Computed values

According to RPBE + Boltzmann transport, L12 Zn3Nb (remark: the same calculation in r2SCAN missed its lab check) has a phonon-limited electrical resistivity at 295 K of 12.4 μΩ cm, a phonon-limited electrical resistivity at 373 K of 16.0 μΩ cm and a phonon-limited electrical resistivity at 673 K of 29.4 μΩ cm. At the PBEsol + Boltzmann transport level, intermetallic Sc3MgRu2 (P4/mmm) (remark: the same calculation in r2SCAN missed its lab check) shows an electrical resistivity due to phonon scattering at 295 K, current along a of 13.3 μΩ cm, a phonon-limited electrical resistivity along c at 295 K of 10.5 μΩ cm and a direction-averaged phonon-limited resistivity at 295 K of 12.2 μΩ cm.